Simulation summary

compound & symmetry & system & method & remark & result \\
\hline
MgO & Fm-3m & Sc on Mg's site next to Ti on Mg's site, charge 0, spin 3/2, about C2v symmetry, nucleus: Sc with 6 O at 2.12 to 2.22 Å, part of the defect, 2.71 Å from the atom with the most spin & DD-PBE0 on HSE06 geometries & transition-metal guests' couplings missed their lab check; the orbital term is left out, and may be large & isotropic ⁴⁵Sc hyperfine coupling a -4.37 MHz; axial ⁴⁵Sc hyperfine coupling b (A∥ = a + 2b) 6.22 MHz \\
H$_3$SiO$_4$⁻ binding to [V(H$_2$O)$_6$]³⁺ in water (giving [V(H$_3$SiO$_4$)(H$_2$O)$_5$]²⁺ + H$_2$O) & - & ligand, in any protonation state: silicate & r2SCAN-D4/SMD//B3LYP-D4 with no outer waters & the same calculation in ωB97M-V/SMD missed its lab check; the method's mean absolute error on like measurements is 10.1 log units & log10 of the binding constant at 25 °C 22.6 \\
rutile SnO2 & P42/mnm & Ga on Sn's site next to Ga on Sn's site, charge -1, spin 1/2, about Cs symmetry, nucleus: Ga with 6 O at 1.92 to 2.17 Å, part of the defect, 2.17 Å from the atom with the most spin & DD-PBE0 on HSE06 geometries & the isotropic part lacks core polarization & isotropic ⁶⁹Ga hyperfine coupling a -31.8 MHz; axial ⁶⁹Ga hyperfine coupling b (A∥ = a + 2b) -0.23 MHz \\
zincblende GaP & #216 & H–Mg defect pair ($\mathrm{H_{i}}$–$\mathrm{Mg_{Ga}}$), charge 0, Cs symmetry, local vibrational mode: the 3rd highest of 6 & PBEsol at r2SCAN's lattice & the cell may be too small & harmonic wavenumber (64-site cell, one k-point) 479 cm-1 \\
cubic Y$_2$O$_3$ & #206 & Co dopant on an Y site (CoY), on the Y site with 6 O neighbours at a mean 2.28 Å, net spin 5 μB at charge +3 and 6 μB at charge +2 & r²SCAN & the same atoms are lower as another defect; may be a broken-symmetry spin state; the spin is unsure; one charge would lose its carrier to a band; the host also self-traps holes; such energies were too low in their lab check & vertical photoionization energy (hole release from charge +3) 0.42 eV \\
W(110)/a-Al$_2$O$_3$/W(110) stack with 6.2 extra O atoms per nm² & - & O atom (bonded to 3 Al at 1.82 to 1.88 Å; 2.8 Å from the defect's centre; 3.3 Å into the amorphous Al2O3 from the electrode's outer plane) at interstitial O (1.3 Å outside the electrode's outer plane) in a stack & r2SCAN ΔSCF & atoms' shifts narrowly missed their lab check; one small model of the interface; the stack has a lower, rebuilt form; the oxide's binding energies are probably too high & core-level O 1s binding energy (from the Fermi level, calibrated to one measured line) 531.64 eV \\
amorphous In-Zn-O with In:Zn = 1:2 & - & O atom (bonded to 2 In and 1 Zn; to 3 In and 1 Zn without the defect; 3.26 Å from the defect) at an O vacancy (charge 0; the missing O was bonded to 2 In and 2 Zn; nearest metals In at 1.7 Å, Zn at 2.1 Å, Zn at 2.4 Å, In at 2.6 Å and Zn at 3.2 Å) & LAK on r2SCAN geometries & such values missed their lab check; a learned potential made the glass; it may ionize in a larger cell; the sign means little, as η is near 1 & quadrupole coupling C_Q of ¹⁷O -1.70 MHz \\
otherwise H-covered diamond(111) & - & reaction PH2* → PH* + H* (decomposition of an adsorbed fragment; the group's H moves to a surface C atom that is two bonds from its site) at two neighbouring top atoms (C-PH2 and bare C), 0.88 nm² cell & r2SCAN+rVV10 & - & change in the cell's outward dipole (at the transition state, from the surface before the step) -0.05 e Å; change in the cell's outward dipole (with the products adsorbed, from the surface before the step) 0.02 e Å \\
Ti3SiC2 & P63/mmc & Ag on Si's site & RPBE on r2SCAN geometries & not checked against measurements & solution energy (against bulk Ag and bulk Si) 1.53 eV \\
H-transfer step from adsorbed SiH$_2$F to the Ir(100) surface, SiH$_2$F* → SiHF* + H* & - & - & harmonic transition-state theory on rev-vdW-DF2 & this method missed its lab check on barriers; no saddle, as the path falls straight to the products; a reactant or product has no intact minimum & log10 of the backward rate constant in s⁻¹ (300 °C, per site at unit coverages) 0.5 \\
aqueous cleavage of the Si-Sb bond of SiH2(OH)-SbH2 (a cluster model of antimony-doped silicon) by acid hydrolysis with H3O⁺ & - & 3 further explicit waters, etchant at 1 mol/L, associative path & LC-ωPBE-D3(BJ)/SMD//B3LYP-D4 & this method missed its lab check; the change with temperature is unreliable; probably too high, as the hydronium must stay beside the bond & log10 of the Eyring rate per bond in s⁻¹ (80 °C, 1 mol/L of etchant) -3.4; log10 of the Eyring rate per bond in s⁻¹ (160 °C, 1 mol/L of etchant) -2.2 \\
Te-site-doped ZnTe (F-43m) with 2.8×10²⁰ Br atoms per cm³ (1.56% of that sublattice) & - & periodic array of neutral dopants, at the undoped r2SCAN+rVV10 lattice, no spin-orbit coupling & TASK on r2SCAN geometries & the same calculation in HSE06 missed its lab check; the Fermi level is uncertain; the sampled k-points may miss some valleys & Fermi level above the valence band edge 2.999 eV; rise of the absorption edge 0.419 eV \\
W & #223 & $\mathrm{Li_{i}}$ diffusion & RPBE on r2SCAN geometries & not checked against measurements & solution energy at the highest saddle (against bulk Li) 5.50 eV \\
the reaction SiHCl3* → SiHCl2* + Cl* on Ru/Si-terminated CsCl-type RuSi(110) precovered with 12.3 O per nm² & - & 0.97 nm² cell & r2SCAN+rVV10//rev-vdW-DF2 & the same calculation in rev-vdW-DF2 missed its lab check on clean surfaces' barriers; the layer has a lower arrangement that the search missed; the barrier may be too high, as the path starts above the reactants' lowest state; the surface itself rearranges; counts from the reactant's rearranged layer; the top may be too high, as its layer is in a higher form than the reactant's; the search may have missed a lower arrangement of the layer; may include a further rebuilding of the surface; the clean surface's value is doubtful; it binds differently on the clean surface & energy of the transition state less that on the clean surface, both relative to the gas 2.49 eV \\
hydroxylated monoclinic HfO$_2$($\bar{1}$11) surface (terminal OH 2.3 nm⁻², bridging OH 2.3 nm⁻²) after adding HF at 0.8 nm⁻² & - & recoil ejection of F from the surface, kick along the outward normal to the F atom, which has 1 F-Hf bond to the surface and lies 0.16 Å below the highest atom, 1.31 nm² cell at 0 K & r2SCAN molecular dynamics & not checked against measurements; it probably comes clear as an ion, and the cost of making it neutral is counted & threshold recoil energy 7.84 eV; ratio of the threshold recoil energy to the frozen-atom removal energy 1.09 \\
reaction Ti(N(CH3)2)2Cl2* → Ti(N(CH3)2)Cl2* + N(CH3)2* on Si-terminated C49-TiSi2(021) (axes a < c < b) & - & - & rev-vdW-DF2 & this method puts whole depositions too far uphill & reaction energy (each species adsorbed separately) -0.36 eV \\